First-principles data

| crystal | symmetry | system | functional | remark | result |
|---|---|---|---|---|---|
| Al-on-Si substitution at the tetragonal-MoSi₂(110)/α-quartz-SiO₂(0001) coincidence interface, O-terminated on the SiO₂ side | - | most stable site, solute coverage 1 atom per 1.59 nm², 9:7 coincidence cell, 19° rotation, SiO₂ strained 4.4% and 4% | r²SCAN | an idealized interface, with no sites tried inside the SiO2; the partner has distorted | d_min(Al-O) at the Al solute 1.70 Å; Al solute charge from Bader analysis 1.99 e; Voronoi volume VV of solute Al 15.8 Å^3 |
| gaseous Co(CO)2(NO)(NMe3) | - | name: dicarbonyl(nitrosyl)(trimethylamine)cobalt | B2GP-PLYP-D3(BJ)//ωB97X-D3(BJ) | not checked against measurements; an electronic state is unsure | VIE 7.85 eV |
| bare Ir(111) surface | - | Ru atom (in O3Ru; bonded to 3 O, and to Ir of the surface) of the adsorbed product of the step RuO4 → RuO3* + O*, adsorbed at a surface density of 0.98 × 10¹⁴ per cm² | r2SCAN ΔSCF on r2SCAN+rVV10 geometries | not checked against measurements; the product may have lower forms; less sure for a transition metal in a compound | XPS chemical shift of Ru 3d5/2 vs. Ru bonded to 4 O in RuO₄(g) (adsorbate-free surface work function added) -8.11 eV; initial-state Ru 3d5/2 binding energy shift (vs. Ru bound to 4 O in gaseous RuO₄, work function of the adsorbate-free surface added) -3.80 eV; final-state (FS) term of the Ru 3d5/2 CLS (ref. Ru bound to 4 O in RuO₄ gas, adsorbate-free surface WF added) -4.31 eV |
| a Si dangling bond (backed by three O) with B in place of the Si near the interface of SiO2 on Si0.5Ge0.5(001) strained to Si | - | 3.2 Å into the amorphous SiO2 from interface 2 | HSE06 | one site in one model | net spin magnetic moment in charge state 0 0.00 μB; length of the shortest bond formed by the B atom, with O, charge state 0 1.366 Å; Q(B) from IAO analysis, charge state 0 0.74 e |
| non-crystalline In–Ga–Zn oxide with [In]:[Ga]:[Zn] = 5:1:6 | - | O atom (bonded to 2 In and 1 Zn; to 3 In and 1 Zn without the defect; 2.87 Å from the defect) at an O vacancy holding two H (charge +2; as one H on metal and a hydroxyl; the missing O was bonded to 1 In and 2 Zn; nearest metals Zn at 1.9 Å, Zn at 2.0 Å, In at 2.2 Å, Zn at 2.7 Å and Zn at 3.1 Å) | r²SCAN | not checked against measurements; a learned potential made the glass; without the cell's charged background, about 0.2 eV higher per unit of positive charge; with the core hole its sign may differ | initial-state oxygen 1s core-electron binding energy minus its mean value in the film without defects -0.06 eV; O 1s binding energy shift without final-state effects, relative to the same atom in the absence of the defect -0.14 eV |
| reaction Ti(CH3)* → Ti* + CH3* on Si/Ti-terminated C54-TiSi2(131) (axes a < b < c) | - | - | harmonic transition-state theory on optB88-vdW//rev-vdW-DF2 | the same calculation in rev-vdW-DF2 missed its lab check on barriers | log10 of the forward rate coefficient in s⁻¹ at 200 °C 3.4; log10 of the forward rate coefficient in s⁻¹ at 300 °C 5.0; log10 of the forward rate coefficient in s⁻¹ at 400 °C 6.1; log10 kb (s⁻¹ per site, unit coverages) at 300 °C 9.7 |
| the gas-phase dissociative electron attachment e⁻ + triaz → (CH3)2CHNNN + iPr⁻ | - | parent molecule: the neutral radical of the 1,3-diisopropyltriazenido ligand | CCSD(T)//ωB97X-D3(BJ) | not checked against measurements | 0 K thermochemical limit for the reaction 0.84 eV |
| atomic oxygen occupying a subsurface interstice of silicon/titanium-terminated TiSi(210) | - | axes b < c < a, 1.0 O atoms/nm², most stable site 2.15 to 4.3 Å deep | rev-vdW-DF2 | - | O local vibrational mode (LVM) frequency, lowest of three, host frozen 312 cm^-1; middle of three vibrational eigenfrequencies with only the O atom free to move 334 cm^-1; highest of the three O normal-mode frequencies in a rigid host 544 cm^-1 |
| Hf–O bond cleavage by H₃PO₄ in the hafnium silicate cluster model Hf(OH)₃-OSi(OH)₃ in aqueous solution | - | explicit solvation by 3 further H2O, 1 mol dm⁻³ etchant, mechanism in which the metal first coordinates the new ligand | LC-ωPBE-D3(BJ)/SMD//B3LYP-D4 | this method missed its lab check; the change with temperature is unreliable; the metal has fewer neighbors than in many solids, so may react far more easily than its film; the metal may hold too few waters; ωB97M-V's barriers on metals are below measured ones; forms with a further bridge, which can be much lower, were left out | log10 of the reaction rate per bond in 1/s from the Eyring equation at 80 °C with 1 M etchant 4.3 |
| the gas-phase protolysis GeH3NH2 + NH3 → GeH2(NH2)2 + H2 | - | - | transition-state theory with Eckart tunneling on ωB97M-V//ωB97X-D3(BJ) | this method missed its lab check on rates | log10 k at 100 °C (high-pressure limit, k in cm³ molecule⁻¹ s⁻¹) -38.5; log10 k at 200 °C (high-pressure limit, k in cm³ molecule⁻¹ s⁻¹) -33.4; log10 k at 300 °C (high-pressure limit, k in cm³ molecule⁻¹ s⁻¹) -29.9; log10 k at 400 °C (high-pressure limit, k in cm³ molecule⁻¹ s⁻¹) -27.4 |
| amorphous In-Zn-O with In:Zn = 2:1 | - | O atom (bonded to 3 In and 1 Zn; 2.71 Å from the defect) at an O vacancy holding one H (charge -1; as H on metal; the missing O was bonded to 2 In and 2 Zn; nearest metals Zn at 2.1 Å, Zn at 2.2 Å, In at 2.5 Å, In at 2.5 Å and In at 3.2 Å) | LAK on r2SCAN geometries | such values missed their lab check; a learned potential made the glass; the structure isn't a minimum in HSE06; it may ionize in a larger cell; metals trap two of the electrons, and in HSE06 such forms are almost never as stable as charge +1; includes a lasting rearrangement of the glass | ¹⁷O quadrupolar coupling constant C_Q -1.72 MHz |
| fluorinated m-HfO₂(001) with 7.6 bridging F/nm² | - | surface Hf atom (bonded to 4 O and 2 F, and to Cl of the adsorbate; 1.1 Å below the adsorbate-free surface's top heavy atom) beside reacted SiCl4 (split into Cl3Si (on Hf and O) and Cl (on Hf)), adsorbed at a surface density of 0.95 × 10¹⁴ per cm² | PBEsol ΔSCF on r2SCAN+rVV10 geometries | its lab check passed, but had no case like this; one of several forms of this termination; the surface is metastable, as it has a lower form; other products may be lower; less sure for a transition metal in a compound | ΔBE(Hf 4f7/2) vs. the substrate peak 0.10 eV |
| zinc blende gallium antimonide | - | Sb-site Te (Te_Sb), charge +1, atom: Ga with 3 Sb at 2.64 to 2.65 Å and 1 Te at 2.76 Å, 2.8 Å from the defect | HSE06 ΔSCF on r2SCAN geometries | such values missed their lab check, which had only other elements; one k-point can split like atoms by about 0.3 eV | Ga 2p core-level binding energy shift from the defect-free crystal 0.49 eV |
| low-cristobalite SiO₂(101) carrying 4.9 single (Q³) SiOH groups per 100 Å² | - | reaction O-AlMeCl* + NH3 → O-AlMe(NH2)* + HCl (co-reactant's ligand exchange; following O-H* + AlMe2Cl → O-AlMeCl* + CH4; the grafted Al is bonded to one O and one OH of the surface), calculated in a cell of 1.63 square nanometers | HSE06-D3(BJ)//r2SCAN+rVV10 with a CCSD(T) cluster correction | not checked against measurements; includes a rearrangement of the surface | binding energy of the reactant to the surface (negative if bound) -1.23 eV |
| ZnSe | F-43m | in tension along [110], other stresses relaxed | PBEsol | - | true stress at 1% elongation 0.78 GPa; true stress at 2.5% elongation 1.89 GPa; true stress at 5% elongation 3.57 GPa; true stress at 7.5% elongation 5.06 GPa; true stress at 10% elongation 6.35 GPa; true stress at 12.5% elongation 7.42 GPa |
| WSi₂ (tungsten disilicide) | I4/mmm | P bound to the W vacancy | RPBE on rescaled r2SCAN geometries | not checked against measurements | common logarithm of the vacancy content per matrix atom that puts half of the P in P–vacancy complexes at 100 °C -59.9; common logarithm of the vacancy content per matrix atom that puts half of the P in P–vacancy complexes at 400 °C -33.6; common logarithm of the vacancy content per matrix atom that puts half of the P in P–vacancy complexes at 800 °C -21.4 |
| bare Cu(111) surface | - | N atom (bonded to 3 C and Al) of intact adsorbed AlH3(NEtMe2), adsorbed at a surface density of 1.14 × 10¹⁴ per cm² | r2SCAN on r2SCAN+rVV10 geometries | at best metastable, as a reacted form is lower; the hole is probably overscreened in this small cell | N Bader charge (core-hole state, incl. hole charge) -1.20 e; ΔN_Bader of the adsorbate (core-hole state minus ground state, overestimates charge transfer) 0.54 |
| a shorted capacitor of tetragonal (P4mm) BaTiO3 (001) between VN(001) electrodes | - | 16 cation planes thick, ending in TiO2 below and BaO above, rock-salt VN strained to fit the film, abrupt single-domain model, polarized away from the top interface, planes counted from the interface that the polarization points away from | r2SCAN+rVV10 | not checked against measurements | mean Bader charge per cation in cation plane 13 1.56 e; mean Bader charge per cation in cation plane 14 2.28 e; mean Bader charge per cation in cation plane 15 1.57 e; mean Bader charge per cation in cation plane 16 2.05 e |
| gaseous RuH2(PF3)4 | - | - | ωB97X-D3(BJ) | - | dipole moment μ 0.09 D |
| O diffusion along the Σ19 (116)[1-10] symmetric tilt grain boundary in bcc Mo | - | - | RPBE | the same calculation in r2SCAN missed its lab check; the path in the bulk is nearly flat, and its top is unsure | activation energy in the easiest direction minus the bulk value 0.59 eV; minimum Qgb plus segregation energy, relative to lattice diffusion -1.95 eV |
| ordered Hf₀.₅Zr₀.₅O₂ | P1̄ | Zr-site Be (Be_Zr), atomically ordered alloy | DD-RSH-CAM | - | charge-state transition level (+/2+) referenced to the VBM 1.66 eV; charge-state transition level (+/2+) under the CBM 4.87 eV |
| one W atom adsorbed on two Ti monolayers grown pseudomorphically on Ta(110) | - | - | transition-state theory on r2SCAN+rVV10 with PBEsol's prefactor | not checked against measurements; the search for paths was incomplete; the added element's arrangement is assumed | single-path hopping rate in the most favourable direction at 25 °C 6.1e+08 s⁻¹; single-path hopping rate in the most favourable direction at 100 °C 3.6e+09 s⁻¹; single-path hopping rate in the most favourable direction at 250 °C 2.7e+10 s⁻¹; single-path hopping rate in the most favourable direction at 400 °C 8.2e+10 s⁻¹ |
| one fluorine atom adsorbed on a 1T-phase SnS₂ monolayer | - | - | PBEsol | the same calculation in r2SCAN+rVV10 missed its lab check on barriers | adatom migration barrier for hopping in the most favorable direction 0.433 eV |
| gas-phase reaction Al(CH₃)₃ + CH₃CH₂OH → Al(CH₃CH₂O)(CH₃)₂ + CH₄ | - | - | ωB97M-V//ωB97X-D3(BJ) | - | Eckart tunneling coefficient of the highest-lying transition state at 100 °C 1; Eckart tunneling coefficient of the highest-lying transition state at 200 °C 1; Eckart tunneling coefficient of the highest-lying transition state at 300 °C 1; Eckart tunneling coefficient of the highest-lying transition state at 400 °C 1 |
| amorphous Ga-Zn oxide (Ga:Zn = 2:1) | - | O atom (bonded to 3 Ga at 1.82 to 1.96 Å), defect-free, quenched sample 3 | r²SCAN | such values missed their lab check; a learned potential made the glass | ¹⁷O quadrupolar coupling constant C_Q 3.56 MHz; EFG asymmetry parameter η 0.18 |
| non-crystalline In–Ga–Zn oxide with [In]:[Ga]:[Zn] = 4:1:1 | - | O atom (bonded to 2 In and 2 Zn; 3.73 Å from the defect) at an O vacancy holding two H (charge +2; as one H on metal and a hydroxyl; the missing O was bonded to 4 In; nearest metals In at 2.1 Å, In at 2.3 Å, In at 2.5 Å, In at 2.6 Å and Ga at 3.3 Å) | LAK on r2SCAN geometries | such values missed their lab check; a learned potential made the glass | ¹⁷O quadrupolar coupling constant C_Q 2.77 MHz |
| non-crystalline In–Ga–Zn oxide with [In]:[Ga]:[Zn] = 3:2:1 | - | O atom (bonded to 1 Ga and 2 Zn at 1.80 to 1.95 Å), defect-free quenched configuration #6 | HSE06 on r2SCAN geometries | such values missed their lab check; a learned potential made the glass; the sign means little, as η is near 1 | ¹⁷O quadrupolar coupling constant C_Q -4.35 MHz |
| C (carbon) | Fd3̄m | substitutional Hg impurity (Hg_C), charge +1, spin 3/2, about Td symmetry, nucleus: C with 4 C at 1.52 to 1.54 Å, 3.66 Å from the atom with the most spin, mean of 12 alike | r2SCAN on HSE06 geometries | - | atomic spin population (Voronoi partitioning) 0.011 electrons |
| aqueous reaction H2O2 + H12OSi6 (SMILES O[SiH]1[SiH2][SiH2][SiH2][SiH2][SiH2]1) → H2O + H12O2Si6 (SMILES O[SiH]1O[SiH2][SiH2][SiH2][SiH2][SiH2]1) | - | 1 M undissociated species in pure water, implicit solvent only | r2SCAN-D4/SMD//B3LYP-D4 | checked against only a few measurements | free energy of reaction ΔGr (T = 25 °C) -502.9 kJ/mol |
| vacancy-mediated diffusion of substitutional Mn paired with a vacancy on the Al sublattice along the Σ3 (111)[11̄0] symmetric tilt boundary of CsCl-type IrAl | - | - | PBEsol | not checked against measurements | migration barrier along [11̄0] 1.28 eV; migration barrier along [112̄] 1.28 eV; lowest-direction migration energy relative to bulk -1.83 eV; migration barrier in the easiest direction minus the bulk's, plus the segregation energy 0.01 eV |
| Ge(100)-(2×1) slab with one OH at the same end of every dimer in a row and one H at the opposite end | - | surface O atom (bonded to Ge, and to Si of the adsorbate; level with the adsorbate-free surface's top heavy atom) beside the adsorbed product of the step O-H* + SiH2(NEt2)2 → O-SiH2(NEt2)* + HNEt2, adsorbed at a surface density of 0.78 × 10¹⁴ per cm² | HSE06 ΔSCF on r2SCAN+rVV10 geometries | its lab check passed, but had no case like this; the product may have lower forms | O 1s BE (vs. E_vac of the adsorbate-free surface, one-point calibration to experiment) 535.63 eV |
| non-crystalline In–Ga–Zn oxide with [In]:[Ga]:[Zn] = 3:1:2 | - | O atom (bonded to 2 In and 1 Ga; 3.32 Å from the defect) at an O vacancy with one H 2.8 Å away (charge -1; as H on metal; the missing O was bonded to 1 In, 1 Ga and 2 Zn; the metals nearest to the vacant site are Ga at 1.5 Å, In at 1.8 Å, Zn at 2.7 Å, Zn at 2.9 Å and Zn at 3.0 Å) | r²SCAN | not checked against measurements; a learned potential made the glass; it may ionize in a larger cell; metals trap two of the electrons, and in HSE06 such forms are almost never as stable as charge +1; without the cell's charged background, about 0.2 eV higher per unit of positive charge; with the core hole its sign may differ | initial-state oxygen 1s core-electron binding energy minus its mean value in the film without defects -0.15 eV; O 1s binding energy shift without final-state effects, relative to the same atom in the absence of the defect -0.34 eV |